Within r2SCAN, Cd$_2$S$_3$SeZn$_2$ [R3m] is found to have a cell volume per atom of 23.2 Å³/atom.
Mg2Cd4S4TeSe [Cm] was studied in SevenNet-0 (machine-learned potential), where its cell volume per atom equals 27.3 Å³/atom.
Within PBEsol, BeHg3Te4 [I-42m] is found to have a cell volume per atom of 30.9 Å³/atom.
Within PBEsol, Al$_2$In$_2$NP$_3$ [Amm2] is found to have a cell volume per atom of 19.8 Å³/atom.
Within MACE-MPA-0 (machine-learned potential), Cu$_5$Ni$_7$ [Pmm2] is found to have a cell volume per atom of 11.3 Å³/atom.
LaPtSi$_2$ [Cmcm] was studied in r2SCAN, where its cell volume per atom equals 19.7 Å³/atom.
Within HSE06, SrSnSeS [Cm] is found to have a cell volume per atom of 28.4 Å³/atom.
Co$_3$GeSi$_3$ [Cm] was studied in SevenNet-0 (machine-learned potential), where its cell volume per atom equals 13.0 Å³/atom.
Within PBEsol, Al$_2$Au$_3$Ca$_2$Ga$_2$In [I2$_1$2$_1$2$_1$] is found to have a cell volume per atom of 20.4 Å³/atom.
Ba$_4$PPt [C2/c] was studied in PBEsol, where its cell volume per atom equals 44.5 Å³/atom.
Within r2SCAN, N$_2$SSeSr$_5$ [Cm] is found to have a cell volume per atom of 26.0 Å³/atom.
Ca$_4$CsK$_2$RbSb$_4$ [I4mm] was studied in PBEsol, where its cell volume per atom equals 39.3 Å³/atom.
Within PET-OMat-S (machine-learned potential), Sc4Pd2AuGa [R-3m] is found to have a cell volume per atom of 18.9 Å³/atom.
Within r2SCAN, CuRuZn$_2$ [Fm-3m] is found to have a cell volume per atom of 12.9 Å³/atom.
Within r2SCAN, SrMg3Hf2Zr2Sb8 [C2/m] is found to have a cell volume per atom of 27.0 Å³/atom.
Within MACE-MPA-0 (machine-learned potential), CrRu$_5$ [Amm2] is found to have a cell volume per atom of 13.6 Å³/atom.